Computed values

(101)-oriented alpha-cristobalite SiO2 with a silanol number of 4.9 OH/nm2 (all single silanols), reaction O-SiHCl2* + OH → O-SiCl2* + H2O (hydrogen abstraction by a radical; following O-H* + SiHCl3 → O-SiHCl2* + HCl; the grafted Si is bonded to one O of the surface), lateral cell size 1.63 nm²; HSE06-D3(BJ)//r²SCAN+rVV10; calculated E_LUMO − E_HOMO of the thin slab before the step (surface states counted) 7.79 eV; highest occupied orbital energy E_HOMO of the unreacted slab (vacuum level at zero) -9.00 eV; E_LUMO − E_vac of the slab before reaction -1.21 eV; calculated thin-slab band gap including surface states after the reaction and removal of any gaseous product 3.08 eV; ε_HOMO of the product slab relative to the vacuum level after removal of any volatile product -6.79 eV; energy of the slab's lowest unoccupied state relative to the vacuum level after reaction and removal of any gas-phase product -3.71 eV
otherwise passivated Si(001)-(2×1):H surface, reaction B(C2H5)2* → BH(C2H5)* + C2H4(g) (β-hydride elimination; the group's β H atom goes to the B atom that bore the alkyl) at the two atoms of one dimer (Si-B(C2H5)2 and Si-H), lateral cell size 2.36 nm²; HSE06-D3(BJ)//r²SCAN+rVV10 (remark: its k-points omit Γ, so the gap may be too wide); calculated E_LUMO − E_HOMO of the thin slab before the step (surface states counted) 2.40 eV; highest occupied orbital energy E_HOMO of the unreacted slab (vacuum level at zero) -5.45 eV; E_LUMO − E_vac of the slab before reaction -3.05 eV; calculated thin-slab band gap including surface states after the reaction and removal of any gaseous product 2.41 eV; ε_HOMO of the product slab relative to the vacuum level after removal of any volatile product -5.53 eV; energy of the slab's lowest unoccupied state relative to the vacuum level after reaction and removal of any gas-phase product -3.12 eV
β-phase Si3N4(0001) at coverages of 6.0 NH2 nm⁻² and 6.0 NH nm⁻², reaction N-H* + SnMe(NMe2)3 → N-SnMe(NMe2)2* + HNMe2 (first ligand exchange), lateral cell size 1.50 nm²; HSE06-D3(BJ)//r²SCAN+rVV10; calculated E_LUMO − E_HOMO of the thin slab before the step (surface states counted) 4.14 eV; highest occupied orbital energy E_HOMO of the unreacted slab (vacuum level at zero) -4.86 eV; E_LUMO − E_vac of the slab before reaction -0.73 eV; calculated electronic gap of the thin slab model with its surface states in the TS structure 3.96 eV; calculated thin-slab band gap including surface states after the reaction and removal of any gaseous product 4.06 eV; ε_HOMO of the product slab relative to the vacuum level after removal of any volatile product -4.93 eV
(111)-oriented germanium in which every top surface atom carries one H atom, etch step (*Ge)GeF3 + HF(g) + H2O(g) → *GeH + GeF4(g) + H2O(g) (HF breaking the last Ge-Ge back bond, with H2O as the proton's relay; once the site has reacted with 2 HF), 1.25 nm² slab model; HSE06-D3(BJ)//r²SCAN+rVV10 (remark: its k-points omit Γ, so the gap may be too wide; may include the relief of strain in an etched pit; other bonds change too; the product probably lies well above its usual form); calculated thin-slab band gap including surface states after the reaction step and removal of any gaseous product 1.79 eV; position of the slab's highest occupied electronic level after the step and loss of any gaseous product (vacuum level set to zero) -4.84 eV; slab LUMO energy vs. vacuum after reaction, with any gas-phase product removed -3.05 eV